At the r²SCAN level, barium carbonate in Cmcm shows an electronic permittivity by r2SCAN of 2.91.
According to r²SCAN+rVV10, NaLiMgTe₂ in P3m1 has a density of 3.72 g/cm³, an energy above competing phases of -15 meV/atom and a cohesive energy of 3.04 eV/atom.
According to r²SCAN, GaHf₂O₄ in Pm has a volume of 13.6 Å³ per atom.
According to r²SCAN+U+rVV10, BiNi₂AlO₆ in R3 has a formation energy of -1.67 eV per atom.